| compound | symmetry | case | theory | remark | result |
|---|---|---|---|---|---|
| Zn5S2SeTe2 | I-4m2 | - | MACE-MPA-0 (machine-learned potential) | - | volume per atom 25 Å^3/atom |
| FeSr$_2$BaO$_5$ | - | film, in (010) orientation,, slab thickness of about 12 Å, surface indexed in the ordered cell | hybrid DFT (HSE06) | - | net magnetization 0.4 μB per atom |
| TiTa | P4/nmm | - | DFT-PBEsol | - | mean density of states in a window of roughly ±0.2 eV centred on E$_F$ 1.790 states/eV per atom; mean Fermi velocity ⟨v$_F$⟩ 3.367 10⁵ m/s |
| Mo$_2$TiWSe$_8$ | Imm2 | neutral Mo on the Se site (site 4 of 4), 24-atom supercell | r²SCAN+rVV10 | - | mean density of states in a window of roughly ±0.4 eV centred on E$_F$ 0.160 states/eV per atom |
| HfMnO4 | P2/c | (010) surface, 15.4 Å film | HISS | not the ground state | max. atomic spin moment m$_s$ 2.716 μB |
| Ni$_7$Ti$_6$ | R-3m | - | DFT-PBEsol | - | compression modulus 181 GPa |
| NbCs$_2$ClI$_5$ | I4mm | substitutional F impurity at the Cl site, substituted fraction x = 1/4 | hybrid DFT (HSE06) | - | mean density of states in a window of roughly ±0.4 eV centred on E$_F$ 0.325 states/eV per atom |
| Hg3Zn2SeTe4 | Imm2 | - | DFT-PBEsol | - | ΔH$_f$ -0.3 eV atom⁻¹ |
| TiNbAl6 | C2/m | (010) surface, 9.5 Å film | DFT (r2SCAN) | - | calculated band-gap energy 0.0 eV |
| ordered Ga$_{0.875}$Al$_{0.125}$Se$_{0.75}$S$_{0.25}$ | P3m1 | neutral Ga-site vacancy (site 4 of 7), pure-element reservoirs, 48-atom supercell | r²SCAN+rVV10 | - | defect formation energy 3.0 eV |
| Ga$_3$InTi$_2$Dy | Fmm2 | - | PET-OMat-S (machine-learned potential) | - | isotropic aggregate V$_S$ 2.546 km/s; Debye characteristic temperature from elastic data 316.7 K |
| Ca2CuO3 | Immm | La substituting for Ca, 1 in 10 | DFT (r2SCAN) | doubtful | substitution energy E$_{sub}$ -1.1 eV |
| Zn$_6$Cu$_5$Pd (010) surface | Cmmm | thickness t = 5.7 Å | DFT (r2SCAN) | - | mean NN distance 2.539 angstrom; slab thickness between the outermost nuclei 4.012 angstrom; minimum distance between any two atoms 2.486 angstrom |
| CoIr | P-3m1 | - | PBEsol+DMFT | - | max. long-lived d moment (PM state) 0.790 μB; largest instantaneous d-shell magnetic moment 1.639 μB; mass enhancement m*/m 1.998 |
| Hf2ZrNi | P4/mmm | (110) surface, 4.5 Å film | r²SCAN+rVV10 | - | mean density of states in a window of roughly ±0.2 eV centred on E$_F$ 0.984 states/eV per atom |
| Sb$_3$Te$_2$S | P-3m1 | neutral Te-site vacancy (site 1 of 2), 48-atom supercell | HSE06+D3(BJ) | - | calculated electronic gap between occupied and empty levels 0.129 eV |
| α-germanium selenide | - | substitutional Si impurity at the Ge site, substituted fraction x = 1/16 | r²SCAN+rVV10 | - | unit-cell parameter a 10.97 angstrom; unit-cell edge length b 3.782 angstrom; lattice parameter c 4.572 angstrom; average distance from the impurity site to the 3 nearest atoms 2.456 angstrom; atomic volume change ΔΩ/Ω$_0$ -0.408 % |
| FeSnMgF$_6$ | C2 | - | DFT-PBEsol | - | softest optical mode frequency at q = 0 (negative if unstable) 86.53 1/cm |
| Bi$_3$AsSe$_3$ | P2$_1$/m | - | DFT (r2SCAN) | - | volume per atom 31 Å^3/atom |
| RhMnHf$_2$ (110) surface | Fm-3m | thickness t = 4.5 Å | PBEsol+SOC | - | calculated band-gap energy 0.0 eV |
| Ni$_3$Ir (110) surface | P4/mmm | thickness t = 11.0 Å | DFT (r2SCAN) | - | electron work function 5.1 eV |
| Mn2Ga2Sn | - | (0001) film, about 15 Å thick (on the ordered crystal's own axes), with Al for the outermost Ga | DFT (r2SCAN) | - | mean density of states in a window of roughly ±0.2 eV centred on E$_F$ 0.584 states/eV per atom; spin polarization near the Fermi level -52.80 %; max. atomic spin moment m$_s$ 3.179 μB |
| Ru$_4$Ca$_4$B$_3$C | I4mm | - | DFT-PBEsol | - | ΔH$_f$ -0.2 eV atom⁻¹ |
| niobium oxide dibromide (NbOBr$_2$) | P-1 | - | TM | doubtful | m$_h$* (harmonic average over directions) 7.143 m_e |
| half-Heusler NiMnSb | F-43m | (110) surface, 6.2 Å film | DFT (LDA) | - | surface energy per unit area 1.7 J/m² |
| Na$_5$H$_4$F | R-3m | neutral Na self-interstitial, 30-atom supercell | DFT-PBEsol | doubtful | total magnetic moment per cell 0.125 μB; max. atomic spin moment m$_s$ 0.005 μB |
| AuY$_5$Se$_4$ | I4/m | - | SevenNet-l3i5 (machine-learned potential) | - | softest optical mode frequency at q = 0 (negative if unstable) 33.23 1/cm |
| Mo$_7$Ti | P4/mmm | neutral Mo-site vacancy (site 4 of 4), Ti-rich environment, 32 atoms per supercell | PET-MAD-S 1.6 (machine-learned potential) | - | defect formation energy 2.8 eV |
| ordered Sn$_{0.6}$Si$_{0.4}$ | Imma | - | r²SCAN+rVV10 | - | mean density of states in a window of roughly ±0.4 eV centred on E$_F$ 0.087 states/eV per atom |
| AlIrLa (010) surface | Pnma | thickness t = 6.4 Å | r²SCAN+SOC | - | electron work function 3.2 eV |
| LiSnS2 | R-3m | (10-10) surface, 8.7 Å film | hybrid DFT (HSE06) | - | calculated band-gap energy 1.2 eV |
| In2PAs | P3m1 | neutral As vacancy (site 1 of 4), 48-atom cell | DFT (r2SCAN) | doubtful: the moment doesn't fit the electron count, so bands are partly filled on this k-mesh | total magnetic moment per cell 0.876 μB; max. atomic spin moment m$_s$ 0.082 μB |